At the PBE0-D3(BJ) level, the gas-phase reaction Hf(OMe)4 + NH3 → Hf(NH2)(OMe)3 + MeOH (remark: not checked against measurements) shows a heat of reaction at 298 K (ΔH, negative if exothermic) of 70.3 kJ mol⁻¹ and a reaction entropy at 298 K and 1 bar of 42 J/(mol K).
According to optB88-vdW//PBE0-D3(BJ), the gas-phase reaction Al(C2H5)2(EtCp) → Al(EtCp) + CH3CH2CH2CH3 (remark: not checked against measurements) has a ΔH_rxn at 298 K of 14.5 kJ mol⁻¹.
According to ωB97M-V//PBE0-D3(BJ), the gas-phase reaction Al(CH3O)(CH3)2 → AlH(CH3)2 + HCHO (remark: this method missed its lab check) has a ΔH_rxn at 298 K of 226.0 kJ mol⁻¹.
According to PW6B95-D3(BJ)//ωB97X-D3(BJ), the gas-phase reaction Hf(CH3)2Cp2 + SiH(NH2)3 → HfH(CH3)Cp2 + Si(CH3)(NH2)3 (second reactant: a molecular model of a hydride on nitride; surface modeled: silicon nitride) (remark: not checked against measurements) has a heat of reaction ΔH at 298 K of -17.2 kJ mol⁻¹.
According to PBE0-D3(BJ)//ωB97X-D3(BJ), the gas-phase abstraction Pt(CH3)2(cod) + Cl → Pt(cyclo[CH2CH2CHCHCH2CHCHCH])(CH3)2 + HCl (cod: 1,5-cyclooctadiene) (remark: the same calculation in ωB97M-V missed its lab check on transition metals' reaction enthalpies) has a heat of reaction ΔH at 298 K of -64.5 kJ mol⁻¹.
According to PBE0-D3(BJ), the gas-phase reaction SiH2I2 → SiHI + HI has a heat of reaction at 298 K (ΔH, negative if exothermic) of 262.7 kJ mol⁻¹ and a reaction entropy at 298 K and 1 bar of 152 J/(mol K).
According to r2SCAN-D4//PBE0-D3(BJ), the gas-phase reaction Ru(EtCp)Me(CO)2 + NH3 → Ru(EtCp)(NH2)(CO)2 + CH4 (remark: not checked against measurements) has a heat of reaction at 298 K (ΔH, negative if exothermic) of 3.2 kJ mol⁻¹.
At the ωB97M(2)//PBE0-D3(BJ) level, the gas-phase reaction Mo(CH2CHCH2)4 → MoH(CH2CHCH2)3 + CH2CCH2 (remark: not checked against measurements) shows a ΔH_rxn at 298 K of 228.0 kJ mol⁻¹.
According to PBE0-D3(BJ)//ωB97X-D3(BJ), the gas-phase abstraction Ir(MeCp)(cod) + H → Ir(cyclo[CH2CH2CHCHCH2CHCHCH])(MeCp) + H2 (cod: 1,5-cyclooctadiene) (remark: the same calculation in ωB97M-V missed its lab check on transition metals' reaction enthalpies) has a heat of reaction ΔH at 298 K of -47.2 kJ mol⁻¹.
At the ωB97M-V//PBE0-D3(BJ) level, the gas-phase reaction Co(tmeda)Cl2 → CoCl2 + tmeda (tmeda: tetramethylethylenediamine) (remark: not checked against measurements; unsure, as CCSD(T) disagrees) shows a ΔH_rxn at 298 K of 213.7 kJ mol⁻¹.
At the CCSD(T)//PBE0-D3(BJ) level, the gas-phase reaction SiCl3N(CH3)2 → CH3NCH2 + SiHCl3 (remark: not checked against measurements) shows a ΔH_rxn at 298 K of 164.2 kJ mol⁻¹.
According to r2SCAN-D4//PBE0-D3(BJ), the gas-phase reaction Hf(NHtBu)4 → Hf(NH2)(NHtBu)3 + Me2C=CH2 (remark: not checked against measurements) has a heat of reaction at 298 K (ΔH, negative if exothermic) of 64.4 kJ mol⁻¹.